Task: estimate the hybrid DFT (HSE06) result for a complex of substitutional Sn on the In site and an In-site vacancy (SnIn–VIn) in zinc blende indium phosphide (F-43m) (at the energy minimum of the migration path) (remark: the same calculation in r2SCAN missed its lab check).
Answer: relaxation volume for q = -2, EF at the VBM -21.1 Å^3 and defect relaxation volume in charge state -2 at EF = E_CBM -49.5 Å^3

Q: What does DFT (r2SCAN) give for the O interstitial (O_{i}) in molybdenum (Im-3m)?
A: The ΔV_rel, 216-site supercell is 8.9 Å^3, the shortest defect–Mo distance is 1.94 Å and the Bader charge on the O point-defect atom is -1.29 e.

Task: estimate the hybrid DFT (HSE06) result for a complex of substitutional Cl on the O site and an O-site vacancy (ClO–VO) in theta-alumina (C2/m) (at the energy minimum of the migration path) (remark: not checked against measurements).
Answer: relaxation volume for q = +3, EF at the VBM 11.3 Å^3 and defect relaxation volume in charge state +3 at EF = E_CBM 33.2 Å^3

Task: estimate the DFT (r2SCAN) result for Hf at a substitutional site (HfCu) in copper (Fm-3m).
Answer: ΔV_rel, 216-site supercell 11.1 Å^3, shortest defect–Cu distance 2.62 Å and Bader charge on the Hf point-defect atom 1.55 e